elementary step cyclo[CH(O)CH2CH2CHCHCH]* → cyclo[CCH(O)CH2CH2CHCH]* + H* on the Ru(10-11) surface by harmonic transition-state theory on optB88-vdW//rev-vdW-DF2 (remark: the same calculation in rev-vdW-DF2 missed its lab check on barriers) -> log10 kf(200 °C) in s⁻¹ 10.5, log10 kf(300 °C) in s⁻¹ 11.0, log10 kf(400 °C) in s⁻¹ 11.3, log10 of the reverse rate coefficient in s⁻¹ per surface site at 300 °C, for unit coverages of the reacting species 8.0
reaction Rh(C2H4)(acac)* → Rh(acac)* + C2H4* on Rh(211), acac: acetylacetonate by harmonic transition-state theory on rev-vdW-DF2 (remark: this method missed its lab check on barriers) -> log10 kf(200 °C) in s⁻¹ 9.0, log10 kf(300 °C) in s⁻¹ 9.5, log10 kf(400 °C) in s⁻¹ 9.9, log10 of the reverse rate coefficient in s⁻¹ per surface site at 300 °C, for unit coverages of the reacting species 5.8